Computed values

DFT (LDA) predicts that NaBaAgHfS4 (P-42c) (remark: doubtful: it includes the strain energy of another functional's geometry) has a ΔE<sub>f</sub> of -1.38 eV atom⁻¹.

DFT-r2SCAN gives Ba<sub>2</sub>SrBr<sub>6</sub> (P-62m) a ΔE<sub>f</sub> of -2.63 eV atom⁻¹.

MACE-MPA-0 (machine-learned potential) predicts that Bi<sub>12</sub>ZrO<sub>20</sub> sillenite has a ΔE<sub>f</sub> of -1.55 eV atom⁻¹.

DFT-PBEsol predicts that VNbTaO6 (P42nm) (remark: not the ground state) has a ΔE<sub>f</sub> of -2.68 eV atom⁻¹.

DFT-HSE06 predicts that Ta<sub>4</sub>W<sub>5</sub> (P-3m1) has a ΔE<sub>f</sub> of -0.11 eV atom⁻¹.

SevenNet-0 (machine-learned potential) predicts that Rb<sub>4</sub>TlH<sub>5</sub> (R-3m) has a ΔE<sub>f</sub> of -0.05 eV atom⁻¹.

SevenNet-l3i5 (machine-learned potential) gives HfZrTi<sub>2</sub>Si<sub>8</sub> (Pm) a ΔE<sub>f</sub> of -0.58 eV atom⁻¹.

DFT-PBEsol predicts that InGaP2 (R3m) (R3m order with 38% unlike pairs) has a ΔE<sub>f</sub> of -0.27 eV atom⁻¹.

DFT-r2SCAN gives In3TlAl2Sb6 (Pmm2) a ΔE<sub>f</sub> of -0.18 eV atom⁻¹.

SG4 predicts that In3Ga3P2As4 (P3m1) has a ΔE<sub>f</sub> of -0.19 eV atom⁻¹.

DFT-HSE06 predicts that Ni<sub>2</sub>Cu<sub>2</sub>InSn (P-6m2) has a ΔE<sub>f</sub> of -0.14 eV atom⁻¹.

rVV10 predicts that C<sub>5</sub>FeSe<sub>5</sub> (C2/c) has a ΔE<sub>f</sub> of 0.92 eV atom⁻¹.